Within DFT (r2SCAN), the (041) LaNi$_4$Ru surface (space group Cmmm, orthorhombic) is found to have a vacuum work function of 3.65 eV. Within DFT (r2SCAN), the (110) surface of ZrIr2Pt (space group P4/mmm) is found to have a vacuum work function of 4.44 eV. The (31-2) surface of MgMo3B8 (space group C2/m) was studied in DFT (r2SCAN), where its vacuum work function equals 4.42 eV. Within DFT (r2SCAN), the (201) surface of Hf3Zr2N4 (space group C2/m) is found to have a vacuum work function of 3.09 eV. the (011) Sc$_2$Fe$_3$Co surface (space group Cmcm, orthorhombic) was studied in DFT (r2SCAN), where its vacuum work function equals 3.30 eV. Within DFT (r2SCAN), the (10$\bar{1}$4) MgPt$_3$Al$_4$ surface (space group R$\bar{3}$m, rhombohedral) is found to have a vacuum work function of 4.04 eV. Within DFT (r2SCAN), the (115) Ti$_4$Ta$_3$GaAlC$_6$ surface (space group P2/m, monoclinic) is found to have a vacuum work function of 3.85 eV. Within DFT (r2SCAN), the (01$\bar{1}$2) Nb$_6$Tc$_7$Al surface (space group R$\bar{3}$, rhombohedral) is found to have a vacuum work function of 3.98 eV. the (001) Co$_9$Ga$_8$Sb$_2$ surface (space group P4/mmm, tetragonal) was studied in DFT (r2SCAN), where its vacuum work function equals 4.38 eV. Within DFT (r2SCAN), the (001) Y$_2$Pb$_3$O$_2$ surface (space group I4/mmm, tetragonal) is found to have a vacuum work function of 4.08 eV. The (100) surface of C15 HfCo2 (space group Fd-3m) was studied in DFT (r2SCAN), where its vacuum work function equals 3.82 eV. the (0001) Cr$_3$Pt$_2$N$_2$ surface (space group P$\bar{3}$m1, trigonal) (spin polarisation off) was studied in DFT-PBEsol, where its vacuum work function equals 5.42 eV.